Computed values

crystal	space group	case	functional	ionization potential (IP) [eV]
orthorhombic BaCa2(CO3)2F2(100) surface	Cmcm	CaO termination above 2 O, from the bulk band edges	r²SCAN	5.5
tetragonal FeAl3(111) surface	P4_2/mnm	2 Al termination above Fe, from the bulk band edges	HSE	4.5